Computed values

heavily arsenic-doped 3C-SiC (F-43m) with 1.56% carbon-site substitution (7.6×10²⁰ cm⁻³), periodically doped with neutral impurities, r2SCAN cell parameters from before doping, excluding SOC; TASK on r2SCAN geometries (remark: not checked against measurements); ΔEV on doping (host-core aligned) 0.027 eV; spectral weight retained by the valence band edge 94 %; As character of the VBM 4.4 %; CBM shift upon doping, with host-core alignment -0.080 eV; unfolded spectral weight of the conduction band minimum 99 %; As share of the CB edge 1.4 %
Y-substituted InGaZnO4 (R3m, 25% of the In sublattice, 3.1×10²¹ cm⁻³), crystalline, separate Ga and Zn layers, periodic dopants (q = 0), undoped r2SCAN cell, w/o SOC; HSE06 on r2SCAN geometries (remark: not checked against measurements); ΔEV on doping (host-core aligned) -0.025 eV; spectral weight retained by the valence band edge 98 %; Y character of the VBM 0.3 %; CBM shift upon doping, with host-core alignment 0.295 eV; unfolded spectral weight of the conduction band minimum 91 %; Y share of the CB edge 1.8 %
Ga-doped SiGe (F-43m, 3.7×10²⁰ cm⁻³, 1.56% of Ge sites substituted), ordered alloy phase, periodic dopants in the neutral charge state, undoped r2SCAN lattice vectors, spin-orbit effects omitted; LAK on r2SCAN geometries (remark: not checked against measurements); ΔEV on doping (host-core aligned) 0.068 eV; spectral weight retained by the valence band edge 96 %; Ga character of the VBM 2.5 %; CBM shift upon doping, with host-core alignment 0.029 eV; unfolded spectral weight of the conduction band minimum 99 %; Ga share of the CB edge 0.4 %
chlorine-doped 2H-WS2 (P63/mmc) at a doping concentration of 2.3×10²¹ cm⁻³ (6.25% of S sites), ordered uncharged dopants in a bulk layered crystal, r2SCAN+rVV10-optimized lattice of the undoped material, spin-orbit effects ignored; LAK on r2SCAN+rVV10 geometries (remark: not checked against measurements; dopant states pin the Fermi level, so the carrier count is an estimate); ΔEV on doping (host-core aligned) -0.078 eV; spectral weight retained by the valence band edge 97 %; Cl character of the VBM 0.5 %; spin splitting at the top of the valence band (E_minority − E_majority) 0.049 eV; CBM shift upon doping, with host-core alignment -0.224 eV; unfolded spectral weight of the conduction band minimum 76 %
SnO2 (P42/mnm) with Cl on 3.12% of the O sites (1.7×10²¹ cm⁻³), periodic array of neutral dopants, at the undoped r2SCAN lattice, site symmetry mm2, no spin-orbit coupling; HSE06 on r2SCAN geometries (remark: not checked against measurements; another form is close in energy, and other methods may prefer it); ΔEV on doping (host-core aligned) -0.025 eV; spectral weight retained by the valence band edge 94 %; Cl character of the VBM 2.8 %; CBM shift upon doping, with host-core alignment -0.182 eV; unfolded spectral weight of the conduction band minimum 98 %; Cl share of the CB edge 1.5 %
GaN:Ge (P63mc, [Ge] = 2.7×10²¹ cm⁻³, 6.25% of Ga sites), periodically doped with neutral impurities, r2SCAN cell parameters from before doping, excluding SOC; LAK on r2SCAN geometries (remark: not checked against measurements); ΔEV on doping (host-core aligned) -0.074 eV; spectral weight retained by the valence band edge 91 %; Ge character of the VBM 0.3 %; CBM shift upon doping, with host-core alignment -0.275 eV; unfolded spectral weight of the conduction band minimum 95 %; Ge share of the CB edge 7.2 %
SnO2 (tetragonal, P42/mnm) with 3.12% Mo occupancy of the Sn site (8.6×10²⁰ cm⁻³), periodically doped with neutral impurities, r2SCAN cell parameters from before doping, excluding SOC; LAK on r2SCAN geometries (remark: not checked against measurements); ΔEV on doping (host-core aligned) 0.003 eV; spectral weight retained by the valence band edge 100 %; Mo character of the VBM 0.0 %; spin splitting at the top of the valence band (E_minority − E_majority) 0.005 eV; CBM shift upon doping, with host-core alignment 0.106 eV; unfolded spectral weight of the conduction band minimum 97 %
Mg-substituted InGaZnO4 (R3m, 25% of the Zn sublattice, 3.1×10²¹ cm⁻³), crystalline, separate Ga and Zn layers, periodic dopants (q = 0), undoped r2SCAN cell, w/o SOC; TASK on r2SCAN geometries (remark: not checked against measurements); ΔEV on doping (host-core aligned) -0.188 eV; spectral weight retained by the valence band edge 84 %; Mg character of the VBM 0.4 %; CBM shift upon doping, with host-core alignment 0.101 eV; unfolded spectral weight of the conduction band minimum 99 %; Mg share of the CB edge 0.6 %
heavily tin-doped 3C-SiC (F-43m) with 1.56% silicon-site substitution (7.6×10²⁰ cm⁻³), periodically doped with neutral impurities, r2SCAN cell parameters from before doping, excluding SOC; HSE06 on r2SCAN geometries (remark: not checked against measurements); ΔEV on doping (host-core aligned) 0.014 eV; spectral weight retained by the valence band edge 95 %; Sn character of the VBM 2.0 %; CBM shift upon doping, with host-core alignment 0.007 eV; unfolded spectral weight of the conduction band minimum 99 %; Sn share of the CB edge 2.0 %
Si (Fd-3m) with Ga on 0.463% of the Si sites (2.3×10²⁰ cm⁻³), periodic array of neutral dopants, at the undoped r2SCAN lattice, no spin-orbit coupling; r2SCAN (remark: not checked against measurements); ΔEV on doping (host-core aligned) 0.053 eV; spectral weight retained by the valence band edge 95 %; Ga character of the VBM 2.6 %; CBM shift upon doping, with host-core alignment 0.018 eV; unfolded spectral weight of the conduction band minimum 99 %; Ga share of the CB edge 0.4 %
GaAs (F-43m) with a substitutional selenium concentration of 1.4×10²¹ cm⁻³ (6.25% of the arsenic sublattice), periodically doped with neutral impurities, r2SCAN cell parameters from before doping, excluding SOC; r2SCAN (remark: not checked against measurements); ΔEV on doping (host-core aligned) -0.137 eV; spectral weight retained by the valence band edge 97 %; Se character of the VBM 3.4 %; CBM shift upon doping, with host-core alignment -0.173 eV; unfolded spectral weight of the conduction band minimum 97 %; Se share of the CB edge 3.3 %
SiC (polytype 4H, P63mc) with 7.6×10²⁰ cm⁻³ of P impurities at 1.56% occupancy of the C sublattice, charge-neutral periodic doping, hexagonal site bonded to 4 silicon atoms, cell fixed to the undoped r2SCAN lattice, dopant site symmetry 3m, no spin-orbit interaction; TASK on r2SCAN geometries (remark: not checked against measurements; another form is close in energy, and other methods may prefer it); ΔEV on doping (host-core aligned) -0.001 eV; spectral weight retained by the valence band edge 98 %; P character of the VBM 2.4 %; CBM shift upon doping, with host-core alignment -0.102 eV; unfolded spectral weight of the conduction band minimum 96 %; P share of the CB edge 2.0 %